* polar o-phase (Pca21) Hf₀.₅Zr₀.₅O₂ (101) film with 8 layers of metal ions and vacuum on both sides, polar along c, Hf and Zr ordered in alternate layers, after adsorption of 1 HCl on each face of the 37 Å² cell: r2SCAN+rVV10 (remark: not checked against measurements; includes the effect of the field from its faces' net charge; it may have no barrier to the lower form; only metastable) excess stress per surface in the direction of the 5.04 Å cell edge (positive values tensile) -2.75 N/m, surface excess stress per side of the slab, at right angles to the 5.04 Å cell axis (negative if compressive) 0.66 N/m, absolute in-plane excess shear stress per surface parallel to the 5.04 Å cell edge 0.45 N/m